RPBE predicts that an individual O atom on the (0001) surface of Co has a distance to the nearest Co atom (at the easiest hop's saddle) of 1.81 Å, a height above the clean surface's outermost atom (at the easiest hop's saddle) of 1.27 Å, a Bader charge (at the easiest hop's saddle) of -0.94 e and a magnitude of its Hirshfeld spin moment (at the easiest hop's saddle) of 0.25 μB.